Calculated properties

r²SCAN predicts that AlLaCa₃As₄ in Pnnm has a net magnetization of 0.0 μB per atom.
r²SCAN gives GaMg₃N₃ in P2/m a net magnetization of 0.0 μB per atom.